{"formula": "Ni₆BSi₂", "sg": "P6̄2m", "xc": "RPBE", "calculated bandgap energy [eV]": 0.00}
{"formula": "Pb7SiC8", "sg": "P3m1", "xc": "optB88-vdW", "average volume per atom [Å³ per atom]": 18.2}
{"formula": "RuZrSr₂O₆", "sg": "I4/m", "case": "at 1.5 GPa", "xc": "DFT (PBEsol)", "average volume per atom [Å³ per atom]": 12.7}
{"formula": "zinc-blende CdTe", "sg": "F4̄3m", "xc": "PBE+D3(BJ)", "calculated bandgap energy [eV]": 0.78, "measured": "band gap 1.45 eV (bulk)"}
{"formula": "AlBiO₃", "sg": "R3m", "xc": "PET-MAD-S 1.6 (machine-learned potential)", "average volume per atom [Å³ per atom]": 11.2}
{"formula": "AlGa₂NAs₂", "sg": "Pm", "xc": "DFT (PBE)", "average volume per atom [Å³ per atom]": 18.8}
{"formula": "MoNb₂TaC₃", "sg": "R3m", "xc": "r²SCAN+SOC", "average DOS within approximately ±0.2 eV of the Fermi level [states/eV per atom]": 0.212}
{"formula": "GePS₃", "sg": "Pc", "case": "at the lattice parameters of SnPS₃", "xc": "r²SCAN+rVV10", "harmonic mean of the directional hole effective masses [m₀]": 1.741}
{"formula": "cubic NbN", "xc": "DFT (PBEsol)", "average DOS within approximately ±0.2 eV of the Fermi level [states/eV per atom]": 0.463, "mean Fermi speed [10⁵ m/s]": 8.410}
{"formula": "ordered In₀.₇₅Ga₀.₁₂₅Al₀.₁₂₅N", "sg": "Pm", "xc": "GFN1-xTB (tight binding)", "Debye temperature from elastic constants [K]": 306.8}
{"formula": "ordered PbGeS₁.₅Se₁.₅", "sg": "C2/m", "xc": "rev-vdW-DF2", "E_form [eV/atom]": -0.25}
{"formula": "ZrAl₆SrO₁₂", "sg": "C2", "xc": "DFT (PBE)", "harmonic mean of the directional hole effective masses [m₀]": 2.737}
{"formula": "V₂HfSi₆", "sg": "C222", "xc": "r2SCAN meta-GGA", "ρ [g/cm³]": 6.038, "average nearest-neighbor distance [Å]": 2.508, "a-axis length [Å]": 4.728, "lattice constant b [Å]": 8.078, "unit-cell edge length c [Å]": 6.465, "average of the 10 shortest interatomic distances from the V site [Å]": 2.637}
{"formula": "AlB₃As₄", "sg": "P6̄m2", "xc": "DFT (PBE)", "calculated bandgap energy [eV]": 0.54}
{"formula": "Fe2PtPd", "sg": "Cmmm", "xc": "r2SCAN meta-GGA", "average DOS within approximately ±0.2 eV of the Fermi level [states/eV per atom]": 0.578, "mean Fermi speed [10⁵ m/s]": 4.802, "electron spin polarization in an energy window around EF [%]": -52.97, "largest on-site spin moment [μB]": 3.172}
{"formula": "La2RuAlO6", "sg": "P4/mmm", "case": "at 7.5 GPa", "xc": "DFT (PBEsol)", "a-axis length [Å]": 3.812, "unit-cell edge length c [Å]": 7.606, "ρ [g/cm³]": 7.542, "average nearest-neighbor distance [Å]": 2.034, "minimum distance from La to its nearest neighbors [Å]": 2.676, "distance from lanthanum to the furthest atom in its first coordination sphere [Å]": 2.708}